| Compound | Case | Theory | Remark | Result |
|---|---|---|---|---|
| surface reaction CH₃C(O)CC(CH)O* + O* ⟶ CH₂C(O)CC(CH)O* + OH* on the Mo(110) slab | - | rev-vdW-DF2 | - | C-H bond length in the transition state (breaking bond) 1.64 angstrom; H–O distance in the transition state, forming bond 1.10 angstrom; magnitude of the TS imaginary frequency with the slab atoms held fixed 504 cm⁻¹; net Bader charge of the adsorbate at the transition state -3.17 e; ΔE_ZPE‡ for the forward reaction -0.12 eV |
| dissociation of adsorbed CH₃N(CH₂)CH₂CH(CH₃)O into adsorbed CH₃N(CH)CH₂CH(CH₃)O and H on Ni(111) | - | rev-vdW-DF2 | - | C-H bond length in the transition state (breaking bond) 1.68 angstrom; magnitude of the TS imaginary frequency with the slab atoms held fixed 900 cm⁻¹; net Bader charge of the adsorbate at the transition state -0.80 e; ΔE_ZPE‡ for the forward reaction -0.17 eV |
| surface reaction CCHCHCHC* + O* ⟶ CCHCHCC* + OH* on the Ir(211) slab | - | rev-vdW-DF2 | - | C-H bond length in the transition state (breaking bond) 2.67 angstrom; H–O distance in the transition state, forming bond 0.98 angstrom; magnitude of the TS imaginary frequency with the slab atoms held fixed 96 cm⁻¹; net Bader charge of the adsorbate at the transition state -1.11 e; ΔE_ZPE‡ for the forward reaction -0.04 eV |
| the reaction CH2CHC* → CHCHC* + H* on Co(0001) | - | rev-vdW-DF2 | - | C-H bond length in the transition state (breaking bond) 1.66 angstrom; magnitude of the TS imaginary frequency with the slab atoms held fixed 805 cm⁻¹; net Bader charge of the adsorbate at the transition state -0.87 e; ΔE_ZPE‡ for the forward reaction -0.14 eV |
| surface reaction CH₂C(O)CH₂O* + O* ⟶ CH₂C(O)CHO* + OH* on the Cu(111) slab | - | rev-vdW-DF2 | - | C-H bond length in the transition state (breaking bond) 1.34 angstrom; H–O distance in the transition state, forming bond 1.30 angstrom; magnitude of the TS imaginary frequency with the slab atoms held fixed 1387 cm⁻¹; net Bader charge of the adsorbate at the transition state -1.74 e; ΔE_ZPE‡ for the forward reaction -0.19 eV |
| elementary step CpH* → (Cp)* + H* on the Si termination of Mo₃Si(110) | - | rev-vdW-DF2 | - | C-H bond length in the transition state (breaking bond) 1.58 angstrom; magnitude of the TS imaginary frequency with the slab atoms held fixed 588 cm⁻¹; net Bader charge of the adsorbate at the transition state -0.78 e; ΔE_ZPE‡ for the forward reaction -0.14 eV |
| loss of one H atom from adsorbed CH₃ to the surface, forming CH₂* and H*, on Si-terminated TaSi₂(101̄2) | - | rev-vdW-DF2 | - | C-H bond length in the transition state (breaking bond) 1.73 angstrom; magnitude of the TS imaginary frequency with the slab atoms held fixed 969 cm⁻¹; net Bader charge of the adsorbate at the transition state -1.08 e; ΔE_ZPE‡ for the forward reaction -0.13 eV |
| CH₃OH* decomposition to CH₂OH* + H* over Mo/N-terminated β-Mo₂N(001) | - | rev-vdW-DF2 | - | C-H bond length in the transition state (breaking bond) 1.45 angstrom; magnitude of the TS imaginary frequency with the slab atoms held fixed 1008 cm⁻¹; net Bader charge of the adsorbate at the transition state -0.35 e; ΔE_ZPE‡ for the forward reaction -0.16 eV |
| the reaction CH3* → CH2* + H* on Al/Ni-terminated NiAl(110) precovered with 5.3 CH3 per nm² | 0.94 nm² cell | rev-vdW-DF2 | - | C-H bond length in the transition state (breaking bond) 1.82 angstrom; magnitude of the TS imaginary frequency with the slab atoms held fixed 747 cm⁻¹; net Bader charge of the adsorbate at the transition state -0.83 e; ΔE_ZPE‡ for the forward reaction -0.14 eV |
| reaction of adsorbed C₆H₆ with adsorbed O to form adsorbed cyclic CCHCHCHCHCH and adsorbed OH on Ru(0001) | - | rev-vdW-DF2 | - | C-H bond length in the transition state (breaking bond) 1.52 angstrom; H–O distance in the transition state, forming bond 1.19 angstrom; magnitude of the TS imaginary frequency with the slab atoms held fixed 1379 cm⁻¹; net Bader charge of the adsorbate at the transition state -1.13 e; ΔE_ZPE‡ for the forward reaction -0.15 eV |
| surface step cyclo[CCHCHCHCHCH]* → cyclo[CCCHCHCHCH]* + H* on the Ru/Si-terminated CsCl-type RuSi(110) surface | - | rev-vdW-DF2 | - | C-H bond length in the transition state (breaking bond) 1.69 angstrom; magnitude of the TS imaginary frequency with the slab atoms held fixed 537 cm⁻¹; net Bader charge of the adsorbate at the transition state -0.88 e; ΔE_ZPE‡ for the forward reaction -0.15 eV |
| reaction Mo((CH3)3CN)2(N(CH3)2)2* → Mo((CH3)3CN)2(CH3NCH2)(N(CH3)2)* + H* on Si-terminated tetragonal MoSi2(112) | - | rev-vdW-DF2 | the surface itself rearranges; the barrier may be far too high, as the path may not begin at the reactant's lowest pose | C-H bond length in the transition state (breaking bond) 1.62 angstrom; magnitude of the TS imaginary frequency with the slab atoms held fixed 656 cm⁻¹; net Bader charge of the adsorbate at the transition state -2.06 e; ΔE_ZPE‡ for the forward reaction -0.10 eV |
| cleavage of hydrogen from surface-bound CH₃CCHC, with CH₂CCHC and H both staying adsorbed, on θ-CuAl₂(001) terminated by aluminum | - | rev-vdW-DF2 | - | C-H bond length in the transition state (breaking bond) 1.77 angstrom; magnitude of the TS imaginary frequency with the slab atoms held fixed 716 cm⁻¹; net Bader charge of the adsorbate at the transition state -3.11 e; ΔE_ZPE‡ for the forward reaction -0.17 eV |
| the reaction CH3CH2CH2CH* → CH3CH2CH2C* + H* on Rh(211) | - | rev-vdW-DF2 | - | C-H bond length in the transition state (breaking bond) 1.38 angstrom; magnitude of the TS imaginary frequency with the slab atoms held fixed 230 cm⁻¹; net Bader charge of the adsorbate at the transition state -0.19 e; ΔE_ZPE‡ for the forward reaction -0.11 eV |
| surface reaction CH₃CH* → CH₂CH* + H* on the Si-terminated PtSi(011) surface (axes b < a < c) | - | rev-vdW-DF2 | - | C-H bond length in the transition state (breaking bond) 1.35 angstrom; magnitude of the TS imaginary frequency with the slab atoms held fixed 835 cm⁻¹; net Bader charge of the adsorbate at the transition state -0.82 e; ΔE_ZPE‡ for the forward reaction -0.15 eV |
| the reaction CpH* → (Cp)* + H* on Ni-terminated δ-Ni2Si(100) (axes b < a < c) | - | rev-vdW-DF2 | - | C-H bond length in the transition state (breaking bond) 1.59 angstrom; magnitude of the TS imaginary frequency with the slab atoms held fixed 899 cm⁻¹; net Bader charge of the adsorbate at the transition state -0.38 e; ΔE_ZPE‡ for the forward reaction -0.18 eV |